Computed values

[DFT-LDA] WCo7 (Fm-3m), +2% biaxial strain in the (001) plane, other dimensions held: density of states within about 0.2 eV of the Fermi level = 1.168 states/eV per atom, spin polarisation near the Fermi level = -35.74 %, largest spin moment on one atom = 1.715 μB, magnetocrystalline anisotropy (positive for an easy axis) = -0.033 meV/atom, magnetocrystalline anisotropy per volume (positive for an easy axis) = -0.483 MJ/m³, orbital moment of the most magnetic element = 0.052 μB